Computed values

[PET-OMAD-S (machine-learned potential)] cubic ordered Cs0.75K0.25H (Pm-3m): atomic volume = 28.8 Å³/atom